Calculated properties

- Ca₃Ag₈PtV₁₆O₄₈(100) (P4, no. 75): DFT (r2SCAN) surface energy per unit area 0.71 J m⁻²
- monoclinic molybdenum dioxide(101̄): RPBE RPBE ΔE_ads(*H) 0.03 eV
- KAlSi₃CS₆ (R3m, no. 160), B-for-C substitution: the study of a defect (r2SCAN+rVV10, against HSE06's band edges, with one trapped carrier's self-interaction removed) ΔH_f of the defect at E_F = E_VBM + E_g/2 in its most favorable growth limit -0.10 eV
- lead magnesium selenide Pb₃Mg₂Se₅ (R3̄m, no. 166): r2SCAN+rVV10 crystal density 6.94 g/cm^3, decomposition energy ΔE_d (compound minus competing phases) 45 meV/atom, cohesive energy 3.59 eV atom⁻¹
- BaLaPd4GeSi3 (P21/m), (10-3) surface: DFT-PBEsol surface energy per unit area 1.08 J m⁻²
- Ag₃GeO₄ (P4̄3n, no. 218): DFT (r2SCAN) net spin moment 0.12 μB/atom
- CsHf6Zr3N12 (P31m): DFT (r2SCAN) calculated VBM–CBM gap 0.00 eV
- intermetallic Ba₁₃Au₁₄Bi₁₄ (P3̄, no. 147), neutral Ba monovacancy, Ba-rich growth conditions: DFT (r2SCAN) ΔE_f 4.03 eV
- ordered LiY₇Sn₀.₅Si₇.₅ (Pmm2, no. 25): DFT (r2SCAN) crystal density 4.31 g/cm^3, decomposition energy ΔE_d (compound minus competing phases) 28 meV/atom, cohesive energy 5.00 eV atom⁻¹, DOS at the Fermi level 0.46 per eV per atom
- trivanadium tetrasulfide (P6₃/m, no. 176): DFT (r2SCAN) shear modulus μ 47 GPa, Young's modulus E 111 GPa
- lead magnesium titanium oxide PbMg₃Ti₄O₁₂ (R3̄, no. 148): DFT (r2SCAN) shear modulus μ 40 GPa, Young's modulus E 97 GPa
- intermetallic FeCo₃Ga₄ (Im3̄m, no. 229): DFT (r2SCAN) largest site-resolved magnetic moment 1.91 μ_B, saturation magnetization 0.13 T, unsigned degree of spin polarisation at E_F 42 %
- ordered Li₂CuAs₀.₅P₀.₅ (Pmn2₁, no. 31): an optimally tuned hybrid (PBE-based) short-range HFX fraction α_SR (tuned) 29.9 %, spread of the Wannier function used for tuning 3.21 Å²
- AuZn₁₆Ge₈Si₈As₃₁ (P1, no. 1): r2SCANh calculated VBM–CBM gap 0.94 eV
- Sc₈V₇O₂₈(NO₄) (I4̄2m, no. 121), (110) facet: DFT (r2SCAN) surface energy per unit area 0.53 J m⁻²
- Pt₃Ga₂GeSi₃ (Pcca, no. 54): DFT (r2SCAN) crystal density 9.98 g/cm^3, decomposition energy ΔE_d (compound minus competing phases) 65 meV/atom, cohesive energy 4.98 eV atom⁻¹, DOS at the Fermi level 0.21 per eV per atom
- vanadium(III) sulfide (P6₃22, no. 182): DFT (r2SCAN) E_form -1.21 eV atom⁻¹
- Cu2GeI4 (P-3m1): DFT (r2SCAN) E_form -0.24 eV atom⁻¹
- uranium bismuth selenide U₂BiSe (R3̄m, no. 166): DFT (r2SCAN) E_form -0.92 eV atom⁻¹
- CdBeTe2 (Pna21): a fit to the RPA's screening (on r2SCAN's bands) reciprocal screening length 1.18 Å⁻¹
- TlBi5B10O24 (Pc), (010) surface: DD-RSH-CAM, as a correction to r2SCAN+rVV10 DD-RSH-CAM ionization potential 9.73 eV, EA (DD-RSH-CAM) 4.98 eV
- Hf3Zr3O10Se2 (P21/c), (10-1) surface: r2SCAN+rVV10 surface energy per unit area 1.87 J m⁻²
- Ni₆GeP₂(101̄1) (P6̄2c, no. 190), non-spin-polarized: DFT (r2SCAN) surface energy per unit area 1.31 J m⁻²
- HgCrO4 (C2/c): r2SCAN+U calculated lowest direct bandgap 2.24 eV